Calculated properties

Formula & Space group & Method & Theoretical band gap E$_{g}$ [eV] \\
\hline
Fe$_{6}$IrRh & P4/mmm, No. 123 & DFT (r2SCAN) & 0.00 \\
AgNa$_{2}$NpSe$_{4}$ & P2/m, No. 10 & hybrid DFT (HSE06) & 0.00 \\